PBEsol gives orthorhombic ordered Zn0.5Cd0.5As2 [F222, #22] a maximum phonon frequency at Γ (simulation cell) of 254.9 1/cm and a CdAs2–ZnAs2 mixing energy (I4122 endmembers as reference) of -2.138 meV per atom. PBEsol predicts that ZnTe [F-43m] has a maximum phonon frequency at Γ (simulation cell) of 183.1 1/cm. SevenNet-0 (machine-learned potential) predicts that tetragonal LaSiGeNbO8 [I-4m2, #119] has a maximum phonon frequency at Γ (simulation cell) of 982.1 1/cm and a LaSi2NbO8–LaGe2NbO8 mixing energy (I-4m2 endmembers as reference) of -12.54 meV per atom. PET-OMAD-S (machine-learned potential) gives cubic ordered Cd0.25Hg0.75Te [P-43m, #215] a maximum phonon frequency at Γ (simulation cell) of 142.2 1/cm and a HgTe–CdTe mixing energy (F-43m endmembers as reference) of 2.741 meV per atom. PBEsol predicts that cubic ordered Si0.625Ge0.375 [P-43m, #215] has a maximum phonon frequency at Γ (simulation cell) of 466.1 1/cm and a ΔH_mix from the Fd-3m end members Ge and Si of 19.34 meV per atom. MACE-MPA-0 (machine-learned potential) gives tetragonal ordered Ba0.5Ca0.5Hf0.25Ti0.75O3 [P-4, #81] a maximum phonon frequency at Γ (simulation cell) of 780.1 1/cm. r²SCAN predicts that orthorhombic ordered Na0.5Li0.5H2OCl [Cmcm, #63] has a maximum phonon frequency at Γ (simulation cell) of 3545 1/cm. PBE gives trigonal Ir2RhAl3 [P-3m1, #164] a maximum phonon frequency at Γ (simulation cell) of 324.0 1/cm, a Drude plasma energy ħω_p averaged over directions of 4.545 eV, a basal-plane Drude plasma energy ħω_p of 4.551 eV, a Drude ħω_p (c-axis component) of 4.534 eV, a ⟨ρλ⟩ (orientational average) of 19.70 10⁻¹⁶ Ω m² and a ρλ figure of merit for basal-plane transport of 19.68 10⁻¹⁶ Ω m². PET-OMAD-S (machine-learned potential) gives orthorhombic ScSbGa2YN5 [Imm2, #44] a maximum phonon frequency at Γ (simulation cell) of 619.2 1/cm. MACE-MPA-0 (machine-learned potential) predicts that monoclinic ScAl2GaO6 [Cm, #8] has a maximum phonon frequency at Γ (simulation cell) of 767.1 1/cm. PET-OMAD-S (machine-learned potential) predicts that orthorhombic ordered In0.5Ga0.5Te0.5Se0.5 [Ima2, #46] has a maximum phonon frequency at Γ (simulation cell) of 245.3 1/cm. PBE+D3(BJ) gives monoclinic TeSe [P2, #3] a maximum phonon frequency at Γ (simulation cell) of 180.3 1/cm.